Calculated properties

Cu4PdSn [No. 216] by DFT-r2SCAN -> density of states within about 0.2 eV of the Fermi level 0.471 states/eV per atom
BrClI4Zr2 [No. 6], at a pressure of 3 GPa by MS0 -> density of states within about 0.2 eV of the Fermi level 0.168 states/eV per atom
Ti2CoCuAl4 [R-3m], +0.5% biaxial strain in the (11-20) plane by DFT-PBEsol -> density of states within about 0.2 eV of the Fermi level 0.843 states/eV per atom, energy relative to the unstrained cell 0.344 meV/atom, mean in-plane stress, positive in tension 0.783 GPa
Fe7InN2 [No. 225] by PBEsol+SOC -> density of states within about 0.2 eV of the Fermi level 1.274 states/eV per atom, largest spin moment on one atom 2.960 μB, largest orbital moment on one atom, in size 0.097 μB
Pt2Si2Zr [No. 139] by MS1 -> density of states within about 0.2 eV of the Fermi level 0.644 states/eV per atom
Nb2PtSe6 [No. 12] by r2SCAN-L -> density of states within about 0.2 eV of the Fermi level 0.184 states/eV per atom
Cu4Ag3Sn3 [P3m1] by MS-PBEl -> density of states within about 0.2 eV of the Fermi level 0.361 states/eV per atom
Al3Au7 [No. 12] by DFT (LDA) -> density of states within about 0.2 eV of the Fermi level 0.240 states/eV per atom